formula & space group & system & functional & remark & CBM effective mass [m_0] \\
\hline
PbZn3SSe3 & Pmm2 & +1% uniaxial strain along [010] & PBEsol & - & 0.28 \\
Sr2ScTaO6 & P4/mmm & on the lattice of Ba2ScTaO6 & PBEsol & doubtful & 0.44 \\
ordered Zr₀.₅Ti₀.₅O₂ & P4̄2₁m, no. 113 & +2% [001] uniaxial strain & HSE06 & doubtful & 1.24 \\
AgCdAlTe3 & Cm & +1.6% biaxial strain in the (001) plane, other dimensions held & PBEsol & - & 0.07 \\
K2PdHg2Cl8 & C2/m & -1.5% biaxial strain in the (100) plane & GLLB-SC & doubtful & 2.27 \\
ScZn₂PN₄ & I4̄, no. 82 & - & v2-sregTM & - & 0.46 \\
NiPS₃ & C2/m, no. 12 & - & LDA & doubtful: the gap is so narrow that the bands may be inverted & 1.17 \\
ordered Zn₀.₅Cd₀.₅Te & P4̄m2, no. 115 & - & r²SCAN-L & - & 0.10 \\
CdBaAsF & P4/nmm, no. 129 & - & PBEsol+D3(BJ) & - & 0.24 \\
Bi₂PbCa₄O₂ & Pmm2, no. 25 & - & r2SCAN & - & 0.26 \\
GaAgTe₂ & I4̄2d, no. 122 & - & PBEsol & doubtful: the gap is so narrow that the bands may be inverted & 0.04 \\
ZnSnSSe & P6₃mc, no. 186 & - & PBEsol & - & 0.70 \\
S & Cmme, no. 67 & - & r²SCAN+D3(BJ)+SOC & - & 0.26 \\
ordered ZnIn₁.₅Al₀.₅O₄ & R3̄m, no. 166 & - & r2SCAN & - & 0.25 \\
BaSeCl & Immm, no. 71 & - & r2SCAN & - & 0.40 \\
ordered Cs₂CaCl₂I₀.₅Br₁.₅ & Amm2, no. 38 & +1% strain along [010], no Poisson relaxation & r2SCAN & - & 0.38 \\
3R-Lu₂CCl₂ & - & +1% [11̄00] uniaxial strain & r2SCAN & doubtful & 0.50 \\
C₂₀H₁₇ClN₂O₄ & P1, no. 1 & under 8 GPa & SCAN & doubtful & 3.06 \\
HgGe₂O₅ & P1̄, no. 2 & - & PBEsol & - & 0.24 \\
Ca6SSe3Te2 & C2/m & - & PBEsol & doubtful & 0.36 \\
Ba₂HFBr₂ & P4̄m2, no. 115 & - & r2SCAN & - & 0.55 \\
InBiTe & Pnma & - & PBEsol & doubtful: the gap is so narrow that the bands may be inverted & 0.20 \\
GaAgSe₂O₈ & C2/m, no. 12 & +3.6% strain along [001], no Poisson relaxation & HSE06 & - & 0.43 \\
beta-O & R-3m & +2% biaxial strain in the (0001) plane & LDA & - & 2.64 \\
C₁₂H₁₂N₂Te₂ & P1̄, no. 2 & under 8 GPa & LDA & - & 0.59 \\
Mg₃SSe₂ & P3m1, no. 156 & - & r2SCAN & - & 0.24 \\
Zn2HgSe2Te & Cm & - & WC & - & 0.05 \\
CaGeCl₄ & C2/m, no. 12 & - & rSCAN & - & 0.68 \\
wolframite InTaO4 & P2/c & -1% uniaxial strain along [100] & vdW-DF2 & - & 1.04 \\
pyrite PtN₂ & - & -1.5% (111) biaxial strain & HSE06 & - & 0.52 \\
CSe₂ & Pa3̄, no. 205 & under 0.5 GPa & GLLB-SC & - & 1.90 \\
CO2 & C2/m & - & r2SCAN & doubtful & 1.33 \\